## ZrAu4Al3 (R-3m)
r²SCAN results
DOS at E$_F$ with SOC: 0.31 per eV per atom

## magnesium gold germanide Mg$_5$Au$_2$Ge (Pbam)
r²SCAN results
DOS at E$_F$ with SOC: 0.28 per eV per atom

## NiIr3Ga3 (Cmmm)
r²SCAN results
DOS at E$_F$ with SOC: 0.46 per eV per atom

## I$_2$La$_2$P (P$\bar{3}$m1)
r²SCAN+rVV10 results
DOS at E$_F$ with SOC: 0.35 per eV per atom

## intermetallic CrNiPt$_2$ (I4/mmm)
r²SCAN results
DOS at E$_F$ with SOC: 0.95 per eV per atom
SOC-corrected cohesive energy: 4.88 eV per atom

## GeHf$_4$Sb$_7$ (Pm)
r²SCAN results
DOS at E$_F$ with SOC: 0.29 per eV per atom

## Br$_2$SbY$_2$ (P$\bar{3}$m1)
r²SCAN+rVV10 results
DOS at E$_F$ with SOC: 0.30 per eV per atom

## intermetallic Zr$_2$Au$_4$Al$_3$ (Cmce)
r²SCAN results
DOS at E$_F$ with SOC: 0.52 per eV per atom

## hafnium iron phosphide Hf$_2$FeP$_2$ (P6$_3$/mmc)
r²SCAN results
DOS at E$_F$ with SOC: 0.49 per eV per atom
SOC-corrected cohesive energy: 5.70 eV per atom

## intermetallic Rh$_2$SnBi (Pmc2$_1$)
r²SCAN results
DOS at E$_F$ with SOC: 0.22 per eV per atom

## gold rhodium sulfide AuRh$_2$S$_4$ (Fd$\bar{3}$m)
r²SCAN results
DOS at E$_F$ with SOC: 0.76 per eV per atom

## intermetallic Co$_2$Rh$_4$Ir$_5$ (C2/m)
r²SCAN results
DOS at E$_F$ with SOC: 1.07 per eV per atom
SOC-corrected cohesive energy: 5.65 eV per atom

## intermetallic Sc$_2$Rh$_3$Sn (P$\bar{3}$m1)
r²SCAN results
DOS at E$_F$ with SOC: 0.72 per eV per atom

## rhodium palladium antimonide RhPd$_2$Sb$_4$ (C2/m)
r²SCAN results
DOS at E$_F$ with SOC: 0.37 per eV per atom

## intermetallic Sc$_2$HfIn (P2$_1$/m)
r²SCAN results
DOS at E$_F$ with SOC: 0.55 per eV per atom

## intermetallic Ta$_5$Mn$_6$Al (Immm)
r²SCAN results
DOS at E$_F$ with SOC: 0.62 per eV per atom
SOC-corrected cohesive energy: 5.17 eV per atom